Calculated properties

| Compound | Symmetry | System | experiment | Functional | Remark | Result |
|---|---|---|---|---|---|---|
| ordered Hf<sub>0.5</sub>Ti<sub>0.5</sub>O<sub>2</sub> | P321 | - | Hf0.5Ti0.5O2 (orthorhombic, Pbcn): optical gap 3.42 eV (film, as deposited, indirect allowed transition, XPS Hf:Ti 0.48:0.52, optical absorption) | PBEsol0 | - | computed E<sub>gap</sub> 5.86 eV |
| ordered PtS<sub>0.5</sub>SeTe<sub>0.5</sub> | Pm | P<sub>Se</sub> center (site 1 of 2), substitution level 1/8 | - | PET-OMAD-S (machine-learned potential) | doubtful: it includes the strain energy of another functional's geometry | substitution energy E<sub>sub</sub> 0.35 eV |
| W | Im-3m | (111) surface, 12.9 Å film | W (Im-3m): mean surface energy 2.9 J/m² | CHGNet 0.3.0 (machine-learned potential) | - | E<sub>surf</sub> 2.97 J m⁻² |
| Ti<sub>2</sub>AgCu | P4mm | (110) surface, 4.5-Å-thick slab | - | r²SCAN+SOC | - | computed E<sub>gap</sub> 0.00 eV |
| HfVS<sub>4</sub> | C2/m | free-standing 2D crystal, 1 ML | - | PBE | - | work function φ 5.86 eV |
| H2CdO2 | P-3m1 | Al substituting for Cd, under +1% of biaxial strain in the (0001) plane (on the ordered crystal's own axes), 1 in 6 | - | SCAN | doubtful: it includes the strain energy of another functional's geometry | substitution energy E<sub>sub</sub> -2.62 eV |
| ordered TiGe<sub>0.5</sub>Si<sub>1.5</sub> | C2 | - | - | PBEsol | - | E<sub>form</sub> -0.62 eV per atom |
| Y2ScGaN4 | R3m | (11-20) surface, 8.2 Å film | - | r²SCAN+rVV10 | - | E<sub>surf</sub> 2.34 J m⁻² |
| NbPS | Immm | (001) surface, 12.0-Å-thick slab | - | r2SCAN | - | E<sub>surf</sub> 1.32 J m⁻² |
| SnGe | P-3m1 | P substituting for Ge (next to 1 Ge and 3 Sn), 6.25% P | - | r2SCAN | - | N(E) within ~0.4 eV of E<sub>F</sub> 0.162 states/eV per atom |
| ordered In<sub>0.5</sub>Ga<sub>0.5</sub>Se | C2/m | free-standing 2D crystal, N = 3 layers | - | PBE+D3(BJ) | - | energy of cleavage 0.47 J m⁻² |
| aluminum antimonide | R-3m | - | - | LDA | - | N(E) within ~0.2 eV of E<sub>F</sub> 0.433 states/eV per atom; mean Fermi velocity ⟨v<sub>F</sub>⟩ 11.00 10⁵ m/s |
| bcc molybdenum | - | - | - | r2SCAN | - | N(E) within ~0.4 eV of E<sub>F</sub> 0.575 states/eV per atom |
| SrNiO<sub>2</sub> | Cmcm | (001) surface, 5.6-Å-thick slab | - | r²SCAN+rVV10 | - | maximum local spin moment 1.525 μB |
| Ti<sub>2</sub>Ag | I4/mmm | neutral N<sub>i</sub> center, (001)-oriented, in-plane biaxial strain of +2%, supercell size 27 atoms | - | LDA | - | N(E) within ~0.4 eV of E<sub>F</sub> 0.715 states/eV per atom |
| Ta2NbTe6 | Cm | - | - | PBE | - | average volume per atom 27.4 Å3/atom |
| CSi<sub>3</sub> | P3m1 | (11-20) surface, 8.4-Å-thick slab | - | PBE | - | electron affinity 4.54 eV |
| orthorhombic zinc monoantimonide | - | (001) surface, 12.3-Å-thick slab | - | LDA | - | E<sub>surf</sub> 0.45 J m⁻² |
| NiCu | P-6m2 | (11-20) surface, 6.2 Å film | - | PBEsol | - | ⟨d<sub>NN</sub>⟩ 2.379 Å; film thickness t from the outermost nuclear positions 4.891 Å; shortest interatomic distance d<sub>min</sub> 2.313 Å |
| ordered LiZnP<sub>0.5</sub>As<sub>0.5</sub> | R3m | S<sub>P</sub> center, +1.2% (0001) biaxial strain ({111} of the parent cubic lattice), 1 out of 4 replaced | - | r2SCAN | doubtful: it includes the strain energy of another functional's geometry | substitution energy E<sub>sub</sub> 0.24 eV |
| ordered Hf<sub>0.5</sub>Zr<sub>0.5</sub>H<sub>2</sub> | Imma | - | - | LDA | - | N(E) within ~0.4 eV of E<sub>F</sub> 0.238 states/eV per atom |
| InBF4 | Pnma | S substituting for F (site 3 of 3), 1 in 16 | - | PBE | - | a 10.40 Å; lattice parameter b 5.233 Å; lattice parameter c 7.785 Å; mean distance between the dopant and the closest atom 1.975 Å; relative change in mean atomic volume 5.451 % |
| Ba3Sr | P63/mmc | neutral N interstitial, 24-atom cell | - | PBEsol | - | N(E) within ~0.4 eV of E<sub>F</sub> 1.581 states/eV per atom |
| ZrTiN2 | P4/mmm | (110) surface, 6.7 Å film | - | PBE | - | N(E) within ~0.2 eV of E<sub>F</sub> 0.441 states/eV per atom |
| TiVCo<sub>2</sub>Si<sub>2</sub> | P2<sub>1</sub>/m | (010) surface, 5.5-Å-thick slab | - | WC | doubtful: it includes the strain energy of another functional's geometry | E<sub>surf</sub> 3.15 J m⁻² |
| NiAs-type chromium monotelluride | P6<sub>3</sub>/mmc | (10-10) surface, 3.5-Å-thick slab | - | PBEsol | - | ⟨d<sub>NN</sub>⟩ 2.765 Å; film thickness t from the outermost nuclear positions 2.239 Å; shortest interatomic distance d<sub>min</sub> 2.765 Å |
| pyrite palladium diselenide | - | Cu<sub>Pd</sub> center, Cu doping level: 25% | - | LDA | - | a 6.075 Å; average distance from the dopant site to its 6 nearest neighbors 2.514 Å; relative change in mean atomic volume -1.413 % |
| Zr<sub>2</sub>NiP | P2<sub>1</sub>/m | (010) surface, 3.6-Å-thick slab | - | PBE | - | ⟨d<sub>NN</sub>⟩ 2.428 Å; film thickness t from the outermost nuclear positions 1.762 Å; shortest interatomic distance d<sub>min</sub> 2.357 Å |
| BaCuRuAs<sub>2</sub> | I-4m2 | neutral V<sub>Ru</sub> center, 25 atoms per supercell | - | PBE | - | N(E) within ~0.4 eV of E<sub>F</sub> 0.729 states/eV per atom |
| HfZr5N6 | P-1 | Ti substituting for Zr (site 2 of 3), 1 in 10 | - | PBEsol | - | N(E) within ~0.4 eV of E<sub>F</sub> 0.332 states/eV per atom |
| rhombohedral Bi | R-3m | (0001) surface, 15.5 Å film | - | PBEsol | doubtful | N(E) within ~0.2 eV of E<sub>F</sub> 0.136 states/eV per atom |
| NaCu<sub>3</sub>TiSe<sub>4</sub> | P-43m | K<sub>Na</sub> center, substitution level 1/4 | - | PBE | - | computed largest spacing between adjacent energy levels near the Fermi level 1.364 eV; computed E<sub>gap</sub> (HOMO-LUMO) 1.364 eV |